Simulation summary

[DFT-r2SCAN] ZnAg₂Pd₃ [#65]: abs. cross section per particle volume (small sphere in water, 400–700 nm) = 21 μm²/μm³, abs. cross section per particle volume (small sphere in water, 700–1350 nm) = 5.5 μm²/μm³
[r2SCAN+rVV10] Sc4Bi2SbSe [P2/m]: abs. cross section per particle volume (small sphere in water, 400–700 nm) = 13 μm²/μm³, abs. cross section per particle volume (small sphere in water, 700–1350 nm) = 6.0 μm²/μm³
[DFT-r2SCAN] Y2ScZn3 [P-3m1]: abs. cross section per particle volume (small sphere in water, 400–700 nm) = 16 μm²/μm³, abs. cross section per particle volume (small sphere in water, 700–1350 nm) = 6.7 μm²/μm³
[DFT-r2SCAN] MgNiRh2 [P4/mmm]: abs. cross section per particle volume (small sphere in water, 400–700 nm) = 15 μm²/μm³, abs. cross section per particle volume (small sphere in water, 700–1350 nm) = 3.0 μm²/μm³
[DFT-r2SCAN] CaAgIn6 [P4/mmm]: abs. cross section per particle volume (small sphere in water, 400–700 nm) = 11 μm²/μm³, abs. cross section per particle volume (small sphere in water, 700–1350 nm) = 3.3 μm²/μm³
[DFT-r2SCAN] Mn₄CrMo [#216]: abs. cross section per particle volume (small sphere in water, 400–700 nm) = 10 μm²/μm³, abs. cross section per particle volume (small sphere in water, 700–1350 nm) = 3.6 μm²/μm³
[DFT-r2SCAN] InZn₇La₂ [#115]: abs. cross section per particle volume (small sphere in water, 400–700 nm) = 19 μm²/μm³, abs. cross section per particle volume (small sphere in water, 700–1350 nm) = 6.3 μm²/μm³
[DFT-r2SCAN] GaIr₅Ta₄ [#47]: abs. cross section per particle volume (small sphere in water, 400–700 nm) = 9.8 μm²/μm³, abs. cross section per particle volume (small sphere in water, 700–1350 nm) = 7.0 μm²/μm³
[DFT-r2SCAN] CuRuSr₂N [#123]: abs. cross section per particle volume (small sphere in water, 400–700 nm) = 29 μm²/μm³, abs. cross section per particle volume (small sphere in water, 700–1350 nm) = 7.1 μm²/μm³
[DFT-r2SCAN] Mg2WIr5B2 [P4/mbm]: abs. cross section per particle volume (small sphere in water, 400–700 nm) = 11 μm²/μm³, abs. cross section per particle volume (small sphere in water, 700–1350 nm) = 4.2 μm²/μm³
[DFT-r2SCAN] CaAgGa3 [Cmcm]: abs. cross section per particle volume (small sphere in water, 400–700 nm) = 15 μm²/μm³, abs. cross section per particle volume (small sphere in water, 700–1350 nm) = 5.4 μm²/μm³
[DFT-r2SCAN] Pt₄Sb [#74]: abs. cross section per particle volume (small sphere in water, 400–700 nm) = 11 μm²/μm³, abs. cross section per particle volume (small sphere in water, 700–1350 nm) = 3.5 μm²/μm³
[DFT-r2SCAN] RhTi₆Sb₂ [#189]: abs. cross section per particle volume (small sphere in water, 400–700 nm) = 14 μm²/μm³, abs. cross section per particle volume (small sphere in water, 700–1350 nm) = 4.3 μm²/μm³
[DFT-r2SCAN] Pt₆TiMg₅ [#71]: abs. cross section per particle volume (small sphere in water, 400–700 nm) = 16 μm²/μm³, abs. cross section per particle volume (small sphere in water, 700–1350 nm) = 3.9 μm²/μm³
[DFT-r2SCAN] Hf2TiC2 [C2/m]: abs. cross section per particle volume (small sphere in water, 400–700 nm) = 16 μm²/μm³, abs. cross section per particle volume (small sphere in water, 700–1350 nm) = 6.7 μm²/μm³
[DFT-r2SCAN] Y6PtS5 [C2/m]: abs. cross section per particle volume (small sphere in water, 400–700 nm) = 35 μm²/μm³, abs. cross section per particle volume (small sphere in water, 700–1350 nm) = 7.1 μm²/μm³
[DFT-r2SCAN] TlCdLa [#194]: abs. cross section per particle volume (small sphere in water, 400–700 nm) = 18 μm²/μm³, abs. cross section per particle volume (small sphere in water, 700–1350 nm) = 5.3 μm²/μm³
[DFT-r2SCAN] Ti2CrB6 [P6/mmm]: abs. cross section per particle volume (small sphere in water, 400–700 nm) = 15 μm²/μm³, abs. cross section per particle volume (small sphere in water, 700–1350 nm) = 4.5 μm²/μm³
[DFT-r2SCAN] CoMnSi₂ [#123]: abs. cross section per particle volume (small sphere in water, 400–700 nm) = 14 μm²/μm³, abs. cross section per particle volume (small sphere in water, 700–1350 nm) = 4.7 μm²/μm³
[DFT-r2SCAN] GaAgCu [#12]: abs. cross section per particle volume (small sphere in water, 400–700 nm) = 17 μm²/μm³, abs. cross section per particle volume (small sphere in water, 700–1350 nm) = 3.0 μm²/μm³
[DFT-r2SCAN] ZnRu₂V [#63]: abs. cross section per particle volume (small sphere in water, 400–700 nm) = 7.2 μm²/μm³, abs. cross section per particle volume (small sphere in water, 700–1350 nm) = 2.3 μm²/μm³
[DFT-r2SCAN] AlMo₆V₂ [#12]: abs. cross section per particle volume (small sphere in water, 400–700 nm) = 8.9 μm²/μm³, abs. cross section per particle volume (small sphere in water, 700–1350 nm) = 3.0 μm²/μm³
[DFT-r2SCAN] ZnPt₃Y₂Ge₄ [#115]: abs. cross section per particle volume (small sphere in water, 400–700 nm) = 17 μm²/μm³, abs. cross section per particle volume (small sphere in water, 700–1350 nm) = 7.8 μm²/μm³
[DFT-r2SCAN] In₂Mg₃Ca [#12]: abs. cross section per particle volume (small sphere in water, 400–700 nm) = 11 μm²/μm³, abs. cross section per particle volume (small sphere in water, 700–1350 nm) = 3.4 μm²/μm³